First-principles data

HfO2, lattice O atom given an initial recoil energy, baddeleyite-type monoclinic phase, a < b < c, β = 99°, 3 Hf neighbours, 192 atoms at 0 K, PKA launched ≈3° from [-100], at 59° to the closest bond vector, impact parameter 1.0 Å to the Hf atom 3.4 Å along the path
functional: r2SCAN molecular dynamics
remark: the pseudopotentials are a few % off in the closest collision
greatest kinetic energy of any other atom (after a recoil of 39.1 eV): 6.0 eV
greatest kinetic energy of any other atom (after a recoil of 42.8 eV): 8.7 eV